Computed values

Calculations on S on Cl's site in K2PbSnBr2Cl4 (P21/c) with r2SCAN+rVV10, against HSE06's band edges yield a dopant acceptor level above the VBM of 0.55 eV and a depth ΔE of the deepest defect level from the closer of Ec and Ev of 0.55 eV. With r2SCAN, against HSE06's band edges, we obtain for As on Se's site in La3AlSe6 (Cmc21) a dopant acceptor level above the VBM of 0.71 eV and a depth ΔE of the deepest defect level from the closer of Ec and Ev of 0.71 eV. Calculations on potassium on the barium site in Ba2F2S3Si (Pnma) with r2SCAN+rVV10, against HSE06's band edges yield a dopant acceptor level above the VBM of 1.07 eV and a depth ΔE of the deepest defect level from the closer of Ec and Ev of 1.07 eV. Calculations on hafnium on the tantalum site in Ag3S4Ta (P-43m) with r2SCAN, against HSE06's band edges yield a dopant acceptor level above the VBM of 0.21 eV and a depth ΔE of the deepest defect level from the closer of Ec and Ev of 0.21 eV.